Task: estimate the optB86b-vdW on r2SCAN geometries result for a Hf_Al center in cubic ScAl (space group Pm3̄m) (rich limits from the elemental reference phases or the onset of spontaneous vacancy formation, neglecting secondary compound phases) (remark: not checked against measurements).
Answer: dissolution energy of Hf from bulk Hf (Sc-rich) -0.09 eV and dissolution energy of Hf from bulk Hf (Al-rich) 0.86 eV

Q: What does harmonic transition-state theory on rev-vdW-DF2 give for the reaction Si3H8* → SiH3SiHSiH3* + H* on Sc/Si-terminated ScSi(010) (axes c < a < b) (remark: this method missed its lab check on barriers; it probably has a faster way to split)?
A: The log10 of the forward rate constant in s⁻¹ at 200 °C is 9.6, the log10 of the forward rate constant in s⁻¹ at 300 °C is 10.6, the log10 of the forward rate constant in s⁻¹ at 400 °C is 11.3, the log10 of the reverse rate constant in s⁻¹ at 300 °C, per site at unit coverages is 8.3 and the log10 of the reactive sticking coefficient at 300 °C is 0.0.

Q: What does DFT (r2SCAN) give for Cr migration by the interstitial mechanism in TiN (space group Fm-3m)?
A: The Bader charge of Cr in the lowest-energy configuration is 0.74 e, the magnetic moment of Cr in the lowest-energy state is 0 μB, the relaxation volume in the lowest-energy state is 17.9 Å³, the shortest Cr-N distance in the lowest-energy state is 1.85 angstrom and the shortest Cr-Ti distance in the lowest-energy state is 1.93 angstrom.

Q: What does ωB97M-V/SMD//B3LYP-D4 give for the aqueous cleavage of the Si-O bond of Si(CH3)(OH)2-OSiH3 (a cluster model of a low-k organosilicate) by F⁻ (no further explicit waters, etchant at 1 mol/L, associative path) (remark: this method missed its lab check; with so few waters the separated reactants lie too high, so the etchant seems too reactive)?
A: The electronic energy of the reactant complex relative to the isolated reactants is -64.7 kJ mol⁻¹, the electronic energy of the first transition state (Si-F bond formation) relative to the separated reactants is -42.1 kJ mol⁻¹, the adduct-intermediate electronic energy measured from the reactants at infinite separation is -67.6 kJ mol⁻¹, the ΔE_elec of the Si–O bond-breaking transition state TS2 vs. separated reactants is -35.5 kJ mol⁻¹ and the electronic energy ΔE of the product complex referenced to the free reactants is -53.0 kJ mol⁻¹.

Task: estimate the ωB97M-V/C-PCM//B3LYP-D4 result for the H₃PO₄-facilitated splitting of the Si–N linkage of Si(OH)₃-NHSi(NH₂)₃ (a molecular model of silicon nitride) by water in aqueous media (extra explicit waters: 3, etchant: 1 M, mechanism: associative) (remark: this method missed its lab check; the change with temperature is unreliable; ωB97M-V's Si-N barriers are far below those from measured etch rates).
Answer: log10 of the pseudo-first-order Eyring rate constant per bond in s⁻¹ at 80 °C and 1 mol/L etchant 2.7 and log10 of the pseudo-first-order Eyring rate constant per bond in s⁻¹ at 160 °C and 1 mol/L etchant 3.5

Task: estimate the r2SCAN+rVV10 result for an orthorhombic (Pca2_1) Hf₀.₅Zr₀.₅O₂(001) ferroelectric capacitor with W(110) electrodes at zero bias (8 cation planes, ordered alloy, coherently strained bcc W, abrupt single-domain, P (vs cubic fluorite) from bottom to top, O_i between cation planes 6 and 7 from the bottom, 1 per 79 Å², neutral cell) (remark: not checked against measurements; the added atom left the layer that it was put in).
Answer: oxygen insertion energy referenced to O₂ at 0 K, uncorrected -2.61 eV, ΔN_e (Bader, defect to bottom electrode's own atoms) -0.12, electrons transferred from defect to top-electrode atoms (Bader) -0.53 and Bader charge of the added O -1.26 e

Q: What does r2SCAN on r2SCAN+rVV10 geometries give for intact adsorbed 2,2,6,6-tetramethyl-3,5-heptanedione (enol) on bare (110)-oriented molybdenum surface (adsorbed at an areal density of 0.65/nm²)?
A: The adsorbate-modified work function is 3.52 eV.

Q: What does RPBE on rescaled rev-vdW-DF2 geometries give for subsurface interstitial H under the Si-terminated Mo3Si(110) surface (the most weakly bound atom of an adsorbed layer of 10.3 H atoms/nm² (7 per cell), with the others left on the surface, most stable site up to 2.15 Å deep) (remark: the same calculation in rev-vdW-DF2 missed its lab check on pure metals)?
A: The energy with respect to surface-adsorbed H is 0.66 eV.